Simulation summary

We ran r2SCAN+rVV10 on rev-vdW-DF2 geometries on one hafnium atom on an unsupported 1H-NbS2 monolayer with a pair of sulfur vacancies stacked directly above one another in the two faces (remark: not checked against measurements; noisy, as this method makes the sheet falsely magnetic) and found that its out-of-plane migration barrier through the layer from the landing site is 1.74 eV. We ran LAK on r2SCAN geometries on an O atom (bonded to 2 In, 1 Ga and 1 Zn; to 1 In, 1 Ga and 1 Zn without the defect; 3.79 Å from the defect) at an O vacancy holding one H (charge +1; as H on metal; the missing O was bonded to 1 In, 1 Ga and 1 Zn; nearest metals Zn at 1.9 Å, In at 2.2 Å, In at 3.0 Å, Zn at 3.1 Å and Zn at 3.1 Å) in amorphous In-Ga-Zn oxide (In:Ga:Zn = 2:1:3) (remark: such values missed their lab check; a learned potential made the glass; includes a lasting rearrangement of the glass) and found that its C_Q(¹⁷O) is 3.18 MHz. When dissolved Li in RuSi in Pm-3m (rich limits set by the pure elements or spontaneous vacancies, ignoring other compounds) is calculated with PBEsol on r2SCAN geometries (remark: the same calculation in r2SCAN missed its lab check; this route is in doubt), the Q (V_Ru mechanism, equilibrium, Ru-rich, from the most stable site) is 7.75 eV and the activation energy for Ru-vacancy-mediated diffusion at equilibrium under Si-rich conditions, referenced to the most stable site is 4.99 eV. When a Ga atom (bonded to 5 O; 3.72 Å from the defect) at an O vacancy (charge +2; the missing O was bonded to 2 Ga; nearest metals Ga at 2.5 Å, Ga at 2.9 Å, Ga at 3.2 Å, Ga at 3.4 Å and Ga at 3.6 Å) in amorphous Ga2O3 is calculated with LAK on r2SCAN geometries (remark: such values missed their lab check; a learned potential made the glass; includes a lasting rearrangement of the glass; the sign means little, as η is near 1), the ⁷¹Ga quadrupole coupling constant (C_Q) is -19.3 MHz. We ran r2SCAN on r2SCAN+rVV10 geometries on an F atom (in F5W; bonded to W, and to In of the surface; one of 2 alike) of reacted WF6 (split into F5W (on In and O) and F (on In)) on clean bixbyite In2O3(111) surface (adsorption density 0.56 nm⁻²) (remark: other products may be lower) and found that its F Bader charge (ground state) is -0.70 e, its final-state partial charge on F from Bader analysis, including the charge of the core hole is 0.00 e and its increase in the adsorbate's Bader electron population with the core hole (an overestimate of the charge transfer) is 0.20. We ran r2SCAN meta-GGA on CdS in F-43m ([100] tensile deformation with full transverse and shear relaxation) (remark: past the first instability in r2SCAN) and found that its lateral strain ε_lat normal to the plane containing the load axis and [010] at 40% longitudinal tensile strain is -11.5 %, its lateral strain ε_lat normal to the plane containing the load axis and [010] at 42.5% longitudinal tensile strain is -11.8 %, its lateral strain ε_lat normal to the plane containing the load axis and [010] at 45% longitudinal tensile strain is -12.1 %, its lateral strain ε_lat normal to the plane containing the load axis and [010] at 47.5% longitudinal tensile strain is -12.4 %, its lateral strain ε_lat normal to the plane containing the load axis and [010] at 50% longitudinal tensile strain is -12.9 % and its lateral strain ε_lat normal to the plane containing the load axis and [010] at 52.5% longitudinal tensile strain is -13.6 %. We ran r2SCAN+rVV10 on the reaction Si-H + H2S → Si-SH + H2 of one molecule with one Si-H bond in a-Si:H with 10 at.% H (H12Si108 model) (scissile Si–H bond of 1.5 Å, picked for low TS energy, attacked Si bound to 1 H and 3 Si, leaving H bound to 1 Si) (remark: barely checked against measurements; a learned potential made the glass; some cells of the glass have a lower form; probably about 0.2 eV too low, to judge by coupled cluster on molecules; the highest of 3 saddles; a higher saddle may lie on the way; the gap nearly closes, so one determinant may be unreliable) and found that its TS energy (relative to the isolated molecule and bare glass) is 0.81 eV. When the aqueous cleavage of the Si-O bond of Si(OH)2F-OSiH3 (a cluster model of SiO2) by HF2⁻ (4 further explicit waters, etchant at 1 mol/L, associative path) is calculated with ωB97M-V/SMD//B3LYP-D4 (remark: this method missed its lab check), the ΔE_el(separated reactants → product complex) is -81.4 kJ mol⁻¹. We ran HSE06 hybrid DFT on an indium–gold defect pair (In_Si–Au_Si) in Si (charge +1, spin 1/2, about Cs symmetry, nucleus: In with 3 Si at 2.54 to 2.55 Å and 1 Au at 2.73 Å, part of the defect, 4.03 Å from the atom with the most spin) (remark: the isotropic part lacks core polarization) and found that its smallest-magnitude principal component of the indium-115 hyperfine interaction is -43.4 MHz, its ¹¹⁵In A-tensor principal component (middle in magnitude) is -78.5 MHz and its principal ¹¹⁵In hyperfine coupling constant of largest magnitude is -83.6 MHz. We ran r2SCAN+rVV10 on the etch step *InCl + HCl(g) → *InCl-Cl + H (on 1 As) (HCl splitting its H-Cl bond; once the site has reacted with 1 HCl) on In0.5Ga0.5As(110) (clean surface) (1.46 nm² slab model) (remark: not checked against measurements; the alloy is an ordered stand-in) and found that its E_ads of the reactant (negative if bound) is -0.66 eV. When the reaction SiH3CH3* → SiH2CH3* + H* on Ni/Si-terminated NiSi(111) precovered with 1.9 dmap per nm² (1.54 nm² cell, dmap: 1-dimethylamino-2-propoxide) is calculated with optB88-vdW//rev-vdW-DF2 (remark: the same calculation in rev-vdW-DF2 missed its lab check on clean surfaces' barriers; the layer rearranges into a lower form than its reference; the layer has a lower arrangement that the search missed; the saddle has no imaginary mode on a rigid slab; the barrier may be too low, as DFT didn't follow the whole path), the reverse barrier height, E_b,rev, from products at infinite separation on the surface is 1.27 eV. When an Ni atom inserted into amorphous MgAl2O4 (lowest-energy site per supercell, averaged over supercells) is calculated with DD-PBE0 on r2SCAN geometries (remark: not checked against measurements; a learned potential made the glass), the (2+/1+) CTL above the VBM is 3.82 eV. We ran rev-vdW-DF2 on COOH adsorbed on Mo(321) precovered with 7.2 Cl per nm² (1.11 nm² cell) and found that its shortest O–Mo bond length between adsorbate and surface is 2.15 Å, its shortest C–Mo bond length between adsorbate and surface is 2.14 Å, its longest intra-adsorbate O-C bond length is 1.34 Å and its adsorbate O–H bond length is 0.99 Å. When an oxygen–silicon defect pair (O_i–Si_Hf) in ferroelectric orthorhombic HfO2 (charge +1, spin 1/2, about C1 symmetry, nucleus: O with 1 O at 1.31 Å and 2 Hf at 2.25 to 2.26 Å, 1.31 Å from the atom with the most spin) is calculated with HSE06 hybrid DFT (remark: the electron may be partly the host's own), the oxygen-17 hyperfine interaction tensor eigenvalue closest to zero is 26.8 MHz, the oxygen-17 hyperfine interaction tensor eigenvalue with the middle absolute value is 31.0 MHz, the principal component of A(¹⁷O) with the largest absolute value is -134 MHz and the core-polarisation term of the isotropic ¹⁷O HFCC is 42.7 MHz. When Zn at the coincidence interface of Ru(0001) with two sheets of graphene (substituting for Ru 3.3 Å from the interface plane, one solute atom per 0.82 nm², matched at 13:16 surface cells, rotated by 13.9°, graphene strained by -1% and -1%) is calculated with r2SCAN+rVV10 (remark: not checked against measurements; an idealized interface, with no sites tried inside the graphene), the energy of the segregated solute minus that of the solute on a substitutional site in bulk Ru is 0.08 eV. We ran DD-RSH-CAM on substitutional barium on the gallium site in ordered Ga0.5Al0.5Sb in P-4m2 (atomically ordered alloy) (remark: a further charge may be stable; this method missed its lab check) and found that its highest stable charge state is 0.00 e and its minimum stable charge state is -1 e. When a knocked-on oxygen atom in InGaZnO4 (layered, Ga/Zn-ordered, axes b < a < c, PKA bonded to 1 Ga and 3 In, 182-atom supercell, 0 K, recoil ~3° off [010], 43° from the closest bond direction, impact parameter 0.2 Å to the O atom 3.3 Å ahead, single trajectory, recoil energy 15.7 eV) is calculated with r2SCAN molecular dynamics (remark: may be off, as a trajectory didn't conserve energy well; may depend on the k-points and the cell's size), the excess potential energy over the defect-free crystal at t = 2.45 fs is 0.57 eV, the excess potential energy over the defect-free crystal at t = 4.09 fs is 1.60 eV, the excess potential energy over the defect-free crystal at t = 5.74 fs is 3.08 eV, the excess potential energy over the defect-free crystal at t = 8.33 fs is 5.25 eV, the excess potential energy over the defect-free crystal at t = 12.17 fs is 6.11 eV and the excess potential energy over the defect-free crystal at t = 18.64 fs is 7.38 eV. When a free-standing 0.61 nm thick (11-20) film of Cu2Al3 in P-3m1 (3 atomic layers, 300 K, current along [1-100]) is calculated with PBEsol on rescaled r2SCAN geometries (remark: not checked against measurements), the width-normalized ballistic conductance is 5.93 G₀/nm, the ballistic electrical conductance divided by cross-section area is 0.748 ×10¹⁵ S/m², the specific ballistic conductance (G/A) divided by its bulk value is 1.26 and the conductivity normalised by its bulk value at the same constant τ is 1.13. We ran RPBE on r2SCAN geometries on vacancy-mediated migration of cobalt in PtAl2 in Fm-3m (substituting for Al, as a complex with a vacant Al site) and found that its m_Co, lowest-energy state is 0 Bohr magnetons. When Al(CH3)3I* on Al/Cu-terminated θ-CuAl2(101) is calculated with r2SCAN+rVV10//rev-vdW-DF2 (remark: the same calculation in rev-vdW-DF2 missed its lab check), the E_f (vs. Al(s), CH4(g), HI(g), H2(g)) is -0.28 eV. We ran optB88-vdW//rev-vdW-DF2 on IrCl(CO)3* + Al* → Ir(CO)3* + AlCl* on Ir(111) (11.6 Al/nm² precoverage) (lateral cell area: 1.03 nm²) (remark: the same calculation in rev-vdW-DF2 missed its lab check on clean surfaces' barriers; the surface itself rearranges; an adsorbed state may be short-lived; it may split as it lands; the layer rearranges into a higher form than its reference, and a lower one may exist; the barrier may be too high, as the path starts above the reactants' lowest state; the search may have missed a lower arrangement of the layer; the path may rise further; only an estimate, as no saddle converged) and found that its E_a relative to separately adsorbed reactants is 1.38 eV. We ran r2SCAN on HSE06 geometries on a vacancy–boron defect pair (V_C–B_C) in 3C-SiC in F-43m (3C polytype, charge 0, spin 1/2, about Cs symmetry, nucleus: C with 4 Si at 1.86 to 1.89 Å, 3.72 Å from the atom with the most spin, mean of 2 alike) (remark: in a test radical the isotropic part was over 25% off the all-electron value) and found that its A_iso(¹³C) is 18.1 MHz and its dipolar part of the ¹³C hyperfine interaction, (A∥ − A_iso)/2 is 2.84 MHz. When F on O's site next to N on O's site in cubic Y2O3 in Ia-3 (charge 0) is calculated with r2SCAN meta-GGA, the average Bader charge of 2 Y atoms 3.3 Å from the defect center is 2.17 e, the net Bader charge of one oxygen atom located 3.4 Å from the centre of the defect is -1.46 e, the net Bader charge of one yttrium atom located 3.4 Å from the centre of the defect is 2.16 e, the net Bader charge of one oxygen atom located 3.7 Å from the centre of the defect is -1.46 e, the net Bader charge of one oxygen atom located 4.2 Å from the centre of the defect is -1.47 e and the net Bader charge of one oxygen atom located 4.4 Å from the centre of the defect is -1.46 e. We ran r2SCAN meta-GGA on an O atom (bonded to 2 In and 3 Zn; to 2 In and 1 Zn without the defect; 3.03 Å from the defect) at an O vacancy holding one H (charge +1; as H on metal; the missing O was bonded to 1 In and 3 Zn; nearest metals Zn at 2.1 Å, Zn at 2.2 Å, Zn at 2.4 Å, In at 2.4 Å and Zn at 3.1 Å) in amorphous In-Zn oxide (In:Zn = 1:5) (remark: not checked against measurements; a learned potential made the glass; without the cell's charged background, about 0.2 eV higher per unit of positive charge; with the core hole its sign may differ) and found that its initial-state chemical shift of the O 1s binding energy from its mean in the defect-free film is -0.06 eV and its initial-state contribution to the O 1s binding energy shift, referenced to the same atom with no defect present is 0.22 eV. When In_Si point defect close to the interface of amorphous SiO2 on amorphous InGaZnO4 (2.1 Å from interface 1 in a-SiO2, coordinated by 4 O) is calculated with r2SCAN meta-GGA (remark: one site in one model; includes a wider rearrangement of the stack; involves a charge at which the stack's own anions bond to each other; not converged with the cell's size; its depth differs with its charge; the same calculation in HSE06 missed its lab check), the Fermi level above the amorphous InGaZnO4 VBM at which charge states +1 and -1 have equal formation energy is 0.50 eV. We ran RPBE on r2SCAN geometries on an indium interstitial in Ti3SiC2 in P63/mmc (remark: not checked against measurements; it pushes an atom of Si off its site) and found that its solution energy of In relative to bulk In is 2.01 eV. When the band of the O-H stretch of hydrogen-bonded OH bonded to Si (the higher in wavenumber of 2 such; one mode per cell) at the reacting site after the step O-H* + SiMe3(NC4H8) → O-SiMe2(NC4H8)* + CH4 on α-cristobalite SiO2(101) with a single-silanol density of 4.9 nm⁻² (A_cell = 1.6 nm²) is calculated with rev-vdW-DF2 (remark: not checked against measurements; the product may have lower forms), the infrared band strength per cell for out-of-plane polarisation is 0.9 km/mol. When a Ga atom (bonded to 4 O; 2.87 Å from the defect) at an O vacancy (charge +2; the missing O was bonded to 2 Ga and 1 Zn; nearest metals Zn at 2.3 Å, Ga at 2.9 Å, Ga at 2.9 Å, Zn at 3.0 Å and Zn at 3.2 Å) in amorphous ternary oxide containing gallium and zinc in a mole ratio of 1 to 5 is calculated with LAK on r2SCAN geometries (remark: such values missed their lab check; a learned potential made the glass; includes a lasting rearrangement of the glass), the ⁷¹Ga quadrupole coupling constant (C_Q) is 15.4 MHz. When Al(CH3)3_ads → Al(CH3)2_ads + CH3_ads on the Al/Sc-terminated (111) face of Al3Sc (areal density of preadsorbed Sc = 10.3 nm⁻²) (lateral cell area: 1.16 nm²) is calculated with rev-vdW-DF2 (remark: this method puts whole depositions too far uphill; the surface itself rearranges; the program warned about an electronic state), the reaction energy for separately adsorbed reactants and products is -0.15 eV. When outward diffusion of H at the Si-terminated PtSi(011) surface (axes b < a < c, the most weakly bound atom of an adsorbed layer of 10.1 H atoms/nm² (8 per cell), with the others left on the surface, from its most stable site up to 2.37 Å deep to that on the surface, no tunneling) is calculated with BEEF-vdW + harmonic transition-state theory on rescaled rev-vdW-DF2 geometries and vibrations (remark: not checked against measurements), the log₁₀(k/s⁻¹) at 200 °C is 9.4, the log₁₀(k/s⁻¹) at 300 °C is 10.1 and the log₁₀(k/s⁻¹) at 400 °C is 10.5. When substitutional molybdenum on the germanium site in rutile GeO2 in P42/mnm (M_tot = 0 μ_B at q = +2, M_tot = 1 μ_B at q = +1) is calculated with r2SCAN meta-GGA (remark: such energies were too low in their lab check), the vertical transition energy for radiative electron capture, initial charge state +2 is 1.51 eV and the vertical excitation energy from the VBM to the defect level, initial charge state +2 is 1.00 eV. We ran rev-vdW-DF2//r2SCAN+rVV10 on the removal of one surface atom as TiF3(g) on F-covered (30.6 per nm²) rearranged C54-TiSi2(001), starting from the bare surface (A = 1.57 nm² per surface cell) (remark: not checked against measurements; a rebuilt layer, which a real surface needn't reach; an upper bound; r2SCAN+rVV10's magnetism here may be an artefact) and found that its energy of removal at the most favourable site found, using surface ligands where any are needed is 1.79 eV.